First-principles data

At the PET-OMat-S (machine-learned potential) level, rhombohedral AsIn4NP2 [R3m, No. 160] shows an E_f of 0.0 eV/atom.

At the optB88-vdW level, Hf4AuZn [C2/m] (remark: doubtful: it includes the strain energy of another functional's geometry) shows an E_f of -0.3 eV/atom.

At the PET-MAD-S 1.6+D3(BJ) (machine-learned potential) level, a sheet of Bi3SbTe6 [Pm] (1 layer) shows an E_f of -0.2 eV/atom.

At the MACE-MPA-0 (machine-learned potential) level, rhombohedral Fe2Ni3 [R-3m, No. 166] shows an E_f of 0.0 eV/atom.

At the vdW-DF-cx level, Na2CoGaO4 [C2/m] (remark: doubtful: it includes the strain energy of another functional's geometry) shows an E_f of -1.7 eV/atom.

According to PET-OMAD-S+D3(BJ) (machine-learned potential), monoclinic AlCuSSe [Cc, No. 9] has an E_f of -0.7 eV/atom.

At the GGA-PBE level, Tl2WCl6 [Fm-3m] shows an E_f of -0.9 eV/atom.

At the PET-OMat-S+D3(BJ) (machine-learned potential) level, a nanosheet of monoclinic SSe3W2 [P2/m, No. 10] (1 layer thick) shows an E_f of -0.6 eV/atom.

At the GGA-PBEsol level, orthorhombic Co4LaNi [Cmmm, No. 65] shows an E_f of 0.0 eV/atom.

According to GGA-PBE, rhombohedral Bi3O14SbSn4 [R-3m, No. 166] has an E_f of -1.4 eV/atom.

At the GGA-PBEsol level, orthorhombic C3Hf2Ti [Cmmm, No. 65] shows an E_f of -0.9 eV/atom.

At the GGA-PBEsol level, tetragonal NbTaW3 [I4mm, No. 107] (remark: doubtful: it includes the strain energy of another functional's geometry) shows an E_f of -0.1 eV/atom.

At the PET-OMat-S+D3(BJ) (machine-learned potential) level, rhombohedral Ni2SiTeY2 [R3m, No. 160] shows an E_f of -0.8 eV/atom.

At the GGA-PBE level, monoclinic AlBi2Ga3Sb2 [C2, No. 5] shows an E_f of -0.1 eV/atom.

At the PW91 level, monoclinic Ir2MoRuSi8 [P2/m, No. 10] (remark: doubtful: it includes the strain energy of another functional's geometry) shows an E_f of -0.2 eV/atom.

According to DFT-LDA, a nanosheet of rhombohedral Ga2SeTe [R3m, No. 160] (1 layer thick) (remark: doubtful: it includes the strain energy of another functional's geometry) has an E_f of -0.3 eV/atom.